Task: estimate the RPBE result for interstitial B at the coincidence interface of Al-terminated θ-CuAl2(001) with N-terminated WC-type TaN(0001) (one solute atom per 1.08 nm², matched at 3:15 surface cells, rotated by 15°, TaN strained by 0.1% and -3.7%) (remark: not checked against measurements; an idealized interface, with no sites tried inside the TaN).
Answer: segregation energy from an interstitial site in bulk CuAl2 (negative if bound) (most stable site) -0.50 eV